| compound | symmetry | functional | me* [mₑ] |
|---|---|---|---|
| K₃VS₂Se₂ | Cmm2 | DFT-LDA | 3.32 |